First-principles data

BaSi2 [P4332] (-0.75% biaxial strain in the (001) plane) was studied in r2SCAN, where its density equals 4.242 g/cm^3, its average nearest-neighbor distance equals 2.750 Å, its smallest first-neighbour distance of silicon equals 2.439 Å, its maximum first-shell Si–neighbour separation r_max equals 2.445 Å and its (001) out-of-plane strain equals 0.619 %. In experiments on unstrained BaSi2 (orthorhombic BaSi2 type, Pnma), the density is 3.54 g/cm³.

Within r2SCAN, Ti₃C₂As [P6₃/mmc] is found to have an average volume per atom of 12.2 A^3/atom.

Sc₂SbS [R-3m] (keeping the Sc₂BiS lattice) was studied in MGGAC, where its electronic DOS in a window of about ±0.2 eV centered on the Fermi energy equals 0.450 states/eV per atom and its mean Fermi velocity ⟨vF⟩ equals 4.854 10⁵ m/s.

In₂AgP [Cmcm] (keeping the Na₂AgP lattice) was studied in r2SCAN, where its electronic DOS in a window of about ±0.2 eV centered on the Fermi energy equals 0.386 states/eV per atom.

Within PBEsol, CuAuAgIn [Pmm2] is found to have an average volume per atom of 16.6 A^3/atom.

Within TASK, ThRhAs [F-43m] is found to have a harmonic average of the effective mass of holes over crystal directions of 0.211 m_0.

CoFe₈Pt₃ [P2/m] was studied in PBEsol, where its net magnetization equals 1.93 μB/atom.

Within HSE06, CrN₂ (chromium dinitride) [P6₃/mmc] is found to have a calculated smallest direct gap of 0.788 eV.